formula	symmetry	case	method	result
NiGe	Pmmn	-	DFT-PBEsol	electronic density of states near the Fermi level (within about 0.2 eV) 0.333 states/eV per atom; mean Fermi velocity ⟨vF⟩ 5.801 10⁵ m/s
In (indium)	-	film with its surfaces parallel to the (001) planes, film thickness ~9 Å	DFT-PBEsol	electronic density of states near the Fermi level (within about 0.2 eV) 0.580 states/eV per atom
AuCuFe2Bi2	P-4m2	(0 0 1) facet, thickness t = 7.6 Å	DFT-PBEsol	electronic density of states near the Fermi level (within about 0.2 eV) 1.084 states/eV per atom; spin polarization P close to the Fermi level -65.41 %; largest local magnetic moment (spin contribution) 2.812 Bohr magnetons
Ta2NbTe6	C2/m	-	DFT-PBEsol	electronic density of states near the Fermi level (within about 0.2 eV) 0.394 states/eV per atom